First-principles data

According to r2SCAN, Sc₃Zr₃MnAs₂ (space group No. 189) has a magnetic moment of 0.00 μB per atom. According to r2SCAN+rVV10, RbLiPaCl₆ (space group No. 163) has a magnetic moment of 0.11 μB per atom. At the r2SCAN+rVV10 level, UHSI (space group No. 160) shows a magnetic moment of 0.50 μB per atom. According to r2SCAN, CaRuO3 (space group Cmcm) has a magnetic moment of 0.00 μB per atom.